added sodium atom in amorphous SiO2 of normal density made by bond switching, q = +1, cell-to-cell mean by RPA on r²SCAN's orbitals (remark: not checked against measurements; the glass is a bond-switching model; from 1 of 2 cells) => correction to the r2SCAN barrier for migrating 10 Å from the lowest-energy site 0.01 eV